Computed values

With r²SCAN+rVV10, we obtain for rhombohedral Sn₁₅RuTe₁₆ (space group R3m, #160) an incompressibility of 40 GPa.
With r²SCAN+U+rVV10, we obtain for monoclinic Na₂Ni₃O₅ (space group C2/m, #12) an incompressibility of 135 GPa.